Computed values

## 0.5 ML O(3-fold hollow)/Mo(110)-(2×1), I atom (bonded to C, and to 2 Mo of the surface) of intact adsorbed EtI, coverage 0.89 per nm²
r2SCAN+rVV10 results
d(I–C): 2.20 Å
closest I–Mo contact distance to the surface: 2.95 Å
largest I(adsorbate)–Mo(surface) bond distance: 3.19 Å
z coordinate relative to the highest non-hydrogen atom of the slab without adsorbate: 1.7 Å

## gaseous trifluoroiodomethane (CF3I), I atom (bonded to C), isolated molecule
r2SCAN+rVV10 results
d(I–C): 2.16 Å